Formula	Space group	Case	Functional	Remark	Fault energy per unit area [mJ/m²]
CdSe (cadmium selenide)	P6_3mc	inclusion of four cubically stacked layers on (0001), both boundaries taken together	PBEsol on r2SCAN geometries	not checked against measurements	-6.1
GaP (gallium(III) phosphide)	F-43m	antiphase boundary on (110), after in-plane rigid-body translation from the ideal structure, 3% compressive strain normal to the plane, including work against the constant stress	r2SCAN	not checked against measurements	590
Cu (copper)	Fm-3m	coherent twin boundary on (111)	PBEsol on r2SCAN geometries	not checked against measurements	22.5
InP (indium(III) phosphide)	P6_3mc	inversion domain boundary of the type IDB* on (10-10)	HSE06 on r2SCAN geometries	not checked against measurements	166
Mg (magnesium metal)	P6_3/mmc	I1 stacking fault on (0001)	RPBE on r2SCAN geometries	not checked against measurements	16.7
AlAs (aluminum arsenide)	F-43m	twin lamella three spacings thick on (111), both boundaries taken together	PBEsol on r2SCAN geometries	not checked against measurements	14.4
BN (boron nitride)	F-43m	antiphase boundary on (110), after in-plane rigid-body translation from the ideal structure, 3% compressive strain normal to the plane, including work against the constant stress	HSE06 on r2SCAN geometries	not checked against measurements	6307
Ge (germanium)	Fd-3m	intrinsic stacking fault on (111), 3% compressive strain normal to the plane, including the work done against the constant normal stress	LDA on r2SCAN geometries	not checked against measurements	91.6
Al	Fm-3m	intrinsic stacking fault on (111), under 3% tensile strain along the plane's normal, counting the work against that constant stress	r2SCAN	not checked against measurements	136
GaAs	F-43m	shifted antiphase boundary on (110), after sliding sideways from the ideal structure	PBEsol on r2SCAN geometries	not checked against measurements	648
NiAl (nickel monoaluminide)	Pm-3m	antiphase boundary on (110), R = 1/2[1-11], after in-plane translation from the ideal configuration, in-plane biaxial strain ε = −2%	r2SCAN	this method missed its lab check	559
AlSb	F-43m	intrinsic stacking fault on (111), under 3% tensile strain along the plane's normal, counting the work against that constant stress	LDA on r2SCAN geometries	not checked against measurements	16.5